Computed values

We ran r2SCAN on Cr2AgSe4 [Fd-3m] and found that its dν/dP of the highest-wavenumber mode is 6.8 cm-1/GPa, its −∂ln ν/∂ln V for the topmost phonon mode is 1.85, its minimum mode Grüneisen parameter for frequencies at or above 50 cm-1 is -0.2 and its bulk modulus of elasticity is 72 GPa.